HSE06 on r²SCAN geometries gives Cl-doped MgZnO2 (Pmc2₁), 3.12% Cl_O, 1.3×10²¹ cm⁻³ (ordered alloy, periodic array of neutral dopants, site beside 2 Mg and 2 Zn, at the undoped r2SCAN lattice, site symmetry m, no spin-orbit coupling) (remark: this method missed its lab check; another form is close in energy, and other methods may prefer it) an E_F − E_V of 4.887 eV, a shift of the absorption edge to higher energy of 1.058 eV, a m*_e,opt of 0.480 m_e and an unscreened plasma energy ħω_p of 1.95 eV. r²SCAN molecular dynamics predicts that one impact of a neutral 25 eV Ar atom on β-Si3N4(0001) with 6.0 NH2 and 6.0 NH per nm², after adding 2.7 HCl per nm² (incident along the normal, aimed at a point 0.1 Å from the highest Si atom, on a line that passes 1.66 Å from H 4.3 Å above the top and 1.73 Å from N 3.3 Å above the top, slab at 0 K, depths below the host's highest atom, negative above it) (remark: one trajectory, not a mean) has a projectile nearest-neighbour distance after 1.2 fs of 2.98 Å, a projectile nearest-neighbour distance after 7.1 fs of 2.46 Å, a projectile nearest-neighbour distance after 13 fs of 2.05 Å, a projectile nearest-neighbour distance after 18.9 fs of 1.88 Å, a projectile nearest-neighbour distance after 25 fs of 1.98 Å and a projectile nearest-neighbour distance after 31.2 fs of 2.00 Å. DD-PBE0 on HSE06 geometries predicts that Be replacing Al in alpha-Al2O3 [No. 167] (charge +1, spin 1, about C1 symmetry, nucleus: Al with 6 O at 1.83 to 1.99 Å, 1.87 Å from the atom with the most spin) (remark: the isotropic part lacks core polarization) has an isotropic hyperfine parameter a for ²⁷Al of -13.7 MHz and a ²⁷Al anisotropic hyperfine constant b (A∥ = a + 2b) of 0.69 MHz. r²SCAN+rVV10 gives the reaction Sc(PMe3)* + 3 F* → Sc vacancy + ScF3(PMe3)(g) at a top Sc atom (originally bonded to 6 F) on ScF3(100) at its sixfold site (1.62 nm² cell) (remark: not checked against measurements; a state may be metastable; includes a rearrangement of the surface; the vacancy's form may be peculiar to r2SCAN+rVV10) an E_des(etch product) of 4.44 eV. HSE06 hybrid DFT predicts that interstitial O atom in the vicinity of the a-ZrO2/a-Al2O3 interface (inside the amorphous ZrO2 film, 2.7 Å off interface 1, +2 state bonded to 1 aluminum and 1 oxygen, -2 state bonded to 3 aluminum) (remark: one site in one model; the defect moves or rebonds away from this site) has a net spin magnetic moment in charge state 0 of 0.00 Bohr magnetons, a nearest-neighbour distance of the O atom (O–Zr), q = 0 of 2.075 Å and an IAO charge on the oxygen atom (q = 0) of -0.79 e. r²SCAN+rVV10 on rev-vdW-DF2 geometries predicts that an ordered monolayer of the amine C4H11N (R-NH2 → RNH2*, R = butyl) on uncoated beta-Ga2O3(010) (remark: not checked against measurements; the uncoated surface has a lower, rebuilt form; a small difference, which magnifies errors; at one density or more, includes a rearrangement of the surface) has a ΔE per added molecule (1.46 → 2.91 molecules/nm², ΔE < 0 favorable) of -1.9 eV and a ΔE per added molecule (2.91 → 4.37 molecules/nm², ΔE < 0 favorable) of -1.7 eV. RPBE on r²SCAN geometries gives Re migration by the vacancy mechanism in Hf [P63/mmc] (on Hf's site, paired with a vacancy of Hf) (remark: the same calculation in r2SCAN missed its lab check on differences between solutes) a diffusion activation energy at the equilibrium vacancy concentration of 3.00 eV and a Q at fixed vacancy concentration of 0.76 eV. r2SCAN meta-GGA predicts that an O atom (bonded to 1 In and 2 Ga; 3.09 Å from the defect) at interstitial H (charge -1; as H on metal; nearest metals Ga at 1.6 Å, In at 2.5 Å, In at 2.8 Å, In at 3.0 Å and Ga at 3.2 Å) in In-Ga-O in the amorphous phase (In:Ga at. ratio 2:1) (remark: such values missed their lab check; a learned potential made the glass; usually not the lowest form at this charge) has a ¹⁷O quadrupolar coupling constant C_Q of 4.51 MHz and an EFG asymmetry parameter η of 0.56.